Computed values

TiVS4 (C2/m, monoclinic) by r2SCAN+rVV10 → Ti 3d electron count per atom (filled states) 2.7, V 3d electron count per atom (filled states) 3.7, band center ε_3d − E_F of occupied V states -2.66 eV, S 3p electron count per atom (filled states) 4.5, band center ε_3p − E_F of occupied S states -3.08 eV